Simulation summary

Task: estimate the r2SCAN+rVV10 result for the etch step (*Si)2(*SiF)SnF + F2(g) → (*Si)2SnF2 + *SiF2 (F2 breaking the Sn-Si dimer bond; Sn in place of the reacting Si atom) on F-Si(100) surface (2×1, 1 F on each dimer atom) (computational cell spanning 1.18 nm² in the surface plane).
Answer: change in the cell's outward dipole (after the step, with any gaseous product gone, from the surface before the step) -0.05 e Å

Task: estimate the r2SCAN+rVV10 result for the reaction Al-O-H* + SiCl4 → Al-O-SiCl3* + HCl (next cycle's ligand exchange; following O-H* + AlMe3 → O-AlMe2* + CH4 and then O-AlMe2* + H2O → O-AlMe(OH)* + CH4 and then O-AlMe(OH)* + H2O → O-Al(OH)2* + CH4; the grafted Al is bonded to one O and one OH of the surface) on α-cristobalite SiO2(101) surface with 4.9 single silanol groups/nm² (calculated in a cell of 1.63 square nanometers) (remark: the starting surface has a lower form).
Answer: change in the cell's outward dipole (after the step, with any gaseous product gone, from the surface before the step) -0.13 e Å

Task: estimate the r2SCAN+rVV10 result for the etch step (*GeH)(*Si)2Si(OH) + H2O(g) + H2O(g) → (*Si)2Si(OH)2 + *GeH2 + H2O(g) (H2O breaking the Si-Ge dimer bond, with a second H2O as the proton's relay) on Si0.5Ge0.5(100), with OH on each dimer's Si and H on its Ge, on alternate sides of the row (at the Si that starts bonded to O at 1.66, Si at 2.35, Si at 2.36 and Ge at 2.47 Å, whose 2.47 Å bond breaks, 1.22 nm² cell) (remark: one random arrangement of the alloy).
Answer: change in the cell's outward dipole (at the transition state, from the surface before the step) 0.24 e Å, Hirshfeld charge of the reacting Ge atom (at the transition state) -0.08 e, Hirshfeld charge of the reacting Si atom (at the transition state) 0.29 e and change in the cell's outward dipole (after the step, with any gaseous product gone, from the surface before the step) -0.07 e Å

Q: What does r2SCAN+rVV10 give for the reaction N-Ti(NMe2)3* + NH3 + NH3 → N-Ti(NH2)(NMe2)2* + HNMe2 + NH3 (co-reactant's ligand exchange; following N-H* + Ti(NMe2)4 → N-Ti(NMe2)3* + HNMe2; the grafted Ti is bonded to one NH of the surface) on (0001)-oriented beta-Si3N4 with surface concentrations of 6.0 NH2/nm2 and 6.0 NH/nm2 (calculated in a cell of 1.50 square nanometers)?
A: The change in the cell's outward dipole (after the step, with any gaseous product gone, from the surface before the step) is -0.07 e Å.

Task: estimate the r2SCAN+rVV10 result for the etch step *Ga + *OH + HF(g) + NH3(g) → *Ga-F + H2O(g) + NH3(g) (HF turning OH into H2O, with NH3 as the proton's relay) on GaN(10-10) facet whose top Ga atoms each carry one OH and whose top N atoms each carry one H (computational cell spanning 0.99 nm² in the surface plane).
Answer: change in the cell's outward dipole (after the step, with any gaseous product gone, from the surface before the step) -0.14 e Å

Task: estimate the r2SCAN+rVV10 result for the etch step (*Ge)GeBr3 + HCl(g) → *GeH + GeBr3Cl(g) (HCl breaking the last Ge-Ge back bond) on hydrogen-terminated germanium (111) with one Ge-H bond per top-layer atom (computational cell spanning 1.25 nm² in the surface plane).
Answer: change in the cell's outward dipole (at the transition state, from the surface before the step) -0.16 e Å, Hirshfeld charge of the reacting Cl atom (at the transition state) -0.20 e, Hirshfeld charge of the reacting H atom (at the transition state) -0.03 e and change in the cell's outward dipole (after the step, with any gaseous product gone, from the surface before the step) 0.41 e Å

Task: estimate the r2SCAN+rVV10 result for the etch step *GaCl + Cl2(g) → *GaCl-Cl + Cl (on 1 As), where Cl is shared with Ga (Cl2 splitting its Cl-Cl bond; once the site has reacted with 1 Cl2) on clean GaAs(110) (computational cell spanning 1.35 nm² in the surface plane) (remark: the molecule first splits at other atoms; the saddle covers only a later part of the step).
Answer: change in the cell's outward dipole (at the transition state, from the surface before the step) -0.07 e Å

Task: estimate the r2SCAN+rVV10 result for the reaction Si2H6(g) → SiH3* + SiH3* (dissociative adsorption; SiH3 goes to the Ga atom and SiH3 to the P atom) at the two atoms of one dimer (bare Ga and bare P) on clean GaP(001)-2×4 with mixed dimers (2.36 nm² cell).
Answer: change in the cell's outward dipole (at the transition state, from the surface before the step) -0.35 e Å, Hirshfeld charge of the reacting Ga atom (at the transition state) 0.11 e and Hirshfeld charge of the reacting P atom (at the transition state) -0.10 e